DFT results

formula, space group, theory, enthalpy of formation [eV per atom], experiment
lithium barium neptunium oxide (LiBaNpO5), "C2/c, monoclinic", r2SCAN, -2.8, -
cesium sodium iron iodide (CsNaFe2I8), "P-3, trigonal", r2SCAN+U+rVV10, -0.7, -
Fe-Ir-Pd compound Fe2IrPd, "P4/mmm, tetragonal", r2SCAN, -0.2, -
Ce-Cu-Pb compound CeCuPb, "P6_3/mmc, hexagonal", r2SCAN, -0.5, -
Ba8AuP5, I-4, r2SCAN+rVV10, -1.2, -
Sc-Ni-Pt compound Sc6Ni2Pt, "Immm, orthorhombic", r2SCAN, -0.6, -
potassium silver plutonium oxide (K4AgPu3O12), "C2/m, monoclinic", r2SCAN+U, -2.3, -
KRb2SbF6, "R3, rhombohedral", r2SCAN, -2.8, -
Ag4SbTe2, "C2, monoclinic", r2SCAN+rVV10, 0.0, -
Sc-Zr-Cu compound Sc3Zr2Cu3, "Immm, orthorhombic", r2SCAN, -0.2, -
Fe-Ir-Ga compound Fe6IrGa, "R-3m, rhombohedral", r2SCAN, -0.1, -
sodium copper nickel chloride (NaCu2NiCl6), "P-1, triclinic", r2SCAN+U, -1.0, -
Co3VP4O16, "Pm, monoclinic", r2SCAN+U, -2.1, -
C8H14CaCl2N6O4, "P-1, triclinic", r2SCAN+rVV10, -0.7, -
Zr4PdAl, I422, r2SCAN, -0.4, -
KSbI4, "C2/m, monoclinic", r2SCAN+rVV10, -0.8, -
hafnium chromium silicide (Hf6Cr5Si7), "Pnma, orthorhombic", r2SCAN, -0.6, -
thallium titanium chloride (Tl3TiCl6), "P2_1/c, monoclinic", r2SCAN+U+rVV10, -1.5, -
VFe14Ir, Cmmm, r2SCAN, -0.1, -
Rb2VO2F3, Pnma, r2SCAN, -2.9, -
Ba6N3ClF2, "P-3m1, trigonal", r2SCAN+rVV10, -1.9, -
tantalum oxynitride, "I4_1md, tetragonal", r2SCAN, -2.1, -
magnesium perchlorate, "P2_1/c, monoclinic", r2SCAN, -0.5, formation enthalpy = -568.62 kJ/mol (298 K)
Ba6Mg15In8, Fm-3m, r2SCAN, -0.2, -
silver manganese sulfide (AgMnS2), "P-1, triclinic", r2SCAN, -0.6, -
Pb2YSbO6, C2/c, r2SCAN, -2.1, -
Sr2PbSnO6, P21/c, r2SCAN, -2.2, -
Mg-Mn compound Mg15Mn, "P-6m2, hexagonal", r2SCAN, 0.0, -
nickel ruthenium copper germanide (NiRuCuGe), "F-43m, cubic", r2SCAN, -0.1, -
calcium nickel phosphide (CaNiP2), "I-4m2, tetragonal", r2SCAN, -0.8, -
Rb-Sc-Bi compound Rb3ScBi2, "Ibam, orthorhombic", r2SCAN+rVV10, -0.6, -
Sr-Ca-Au compound Sr2CaAu2, "P4/mbm, tetragonal", r2SCAN, -0.7, -